DFT results

crystal & system & method & remark & energy barrier relative to the adsorbed reactants [eV] & TS energy relative to isolated reactants [eV] & reverse barrier from the adsorbed products [eV] \\
\hline
α-cristobalite SiO2(101) with 4.9 single silanols per nm² & reaction O-Ti(C5H5)(NMe2)2* + H2O → O-Ti(C5H5)(NMe2)(OH)* + HNMe2 (co-reactant's ligand exchange; following O-H* + TiCp(NMe2)3 → O-Ti(C5H5)(NMe2)2* + HNMe2; the grafted Ti is bonded to one O of the surface), 1.63 nm² cell & HSE06-D3(BJ)//r2SCAN+rVV10 with a ωB97M-V cluster correction & r2SCAN+rVV10 missed its lab check on barriers; a higher saddle may lie on the way; a lower path may exist & 1.02 & 0.26 & 0.71 \\